r2SCAN+U+rVV10 gives TiAl₂Cl₈ in P2₁/c, #14 a gap slope with pressure of -52.9 meV/GPa, a calculated gap slope with log volume of 0.57 eV, a calculated least direct gap slope with log volume of 0.58 eV, a log moment slope with log volume of 0.00 and a hydrostatic bulk modulus of 10.9 GPa.

r2SCAN gives ScBa₂F₈ in C2/m, #12 a magnetisation of 0.070 T.

r2SCAN shifted to the HSE06 gap gives YLiAsH in P4/nmm, #129 a refractive index at 589 nm (across c) of 4.34 and a refractive index at 589 nm (along c) of 5.96.

r2SCAN gives orthorhombic Ca₂Ge a gap slope with pressure of -48.9 meV/GPa, a calculated gap slope with log volume of 1.83 eV, a calculated least direct gap slope with log volume of 1.83 eV and a hydrostatic bulk modulus of 37.5 GPa.

r2SCAN predicts that ZrTaNb3 in Cmcm has a width of hyperbolic range of 0.00 eV and a mean interband ε2 from 800 to 2500 nm of 34.

r2SCAN gives Ni₃Sr₂Si₂ in Pmma, #51 an elastic constant (C44) of 30.0 GPa, an elastic constant (C55) of 65.5 GPa and an elastic constant (C66) of 45.9 GPa.

r2SCAN gives YPd6O8 in Fm-3m a plasma frequency of 1.33 eV, a rms Fermi velocity of 1.24 ×10⁵ m/s, a resistivity times mean free path of 37.3 ×10⁻¹⁶ Ω m² and a spin polarisation of current of -65 %.

r2SCAN+rVV10 gives C₁₂H₉I₂N₃Pb in Cc, #9 an electrons per atom (filled shells, N 2p) of 3.6, a band centre from the valence band top (filled shells, N 2p) of -5.52 eV, an electrons per atom (filled shells, H 1s) of 0.6, a band centre from the valence band top (filled shells, H 1s) of -6.88 eV, an electrons per atom (filled shells, I 5p) of 5.5 and a band centre from the valence band top (filled shells, I 5p) of -1.46 eV.

r2SCAN + SOC predicts that Ag2CuAsS4 in I-4 has a valence spin splitting of 6 meV, a valence spin splitting coefficient α of 0.25 eV Å and a conduction spin splitting of 0.00 meV.

r2SCAN gives PtZnSr₂O₆ in C2/m, #12 a volume of 12.4 Å³ per atom.

r2SCAN predicts that TiNbMnFe in P4mm has a nearest neighbours (Nb–Mn) of 2.60 Å, a nearest neighbours (Ti–Fe) of 2.60 Å and a nearest neighbours (Ti–Mn) of 2.60 Å.

r2SCAN predicts that Ni3Rh3Cu in P63/m has a mean Bader basin volume (Ni) of 10.8 Å³, a mean Bader basin volume (Rh) of 14.5 Å³ and a mean Bader basin volume (Cu) of 10.4 Å³.